Q: What does one-shot HSE06 on r2SCAN+rVV10 orbitals and geometries give for a free-standing (001) slab of polar orthorhombic (Pca21) HfO<sub>2</sub> with 4 cation layers (c-axis polarization, 2 H<sub>2</sub>O added to each side of the slab, in-plane cell area 26 Å²) (remark: this method missed its lab check; it may have no barrier to the lower form; sensitive to the arrangement of H; only metastable; the k-mesh can miss a band edge)?
A: The IE from the bulk valence band edge (P⁺ face) is 5.33 eV and the bulk-referenced ionization potential of the negatively polarized surface is 6.05 eV.